First-principles data

When a surface Ru atom (bonded to 9 Ru, and to Cl of the adsorbate; level with the adsorbate-free surface's top heavy atom; one of 4 alike) beside intact adsorbed HfCp2Cl2 on bare Ru(0001) (coverage 0.99 per nm²) is calculated with PBEsol ΔSCF on r2SCAN+rVV10 geometries (remark: its lab check passed, but had no case like this; at best metastable, as a reacted form is lower), the core-level Ru 3d5/2 binding energy (from the Fermi level, calibrated to one measured line) is 279.75 eV and the core-level Ru 3d5/2 binding-energy shift (relative to the substrate's own line) is -0.25 eV.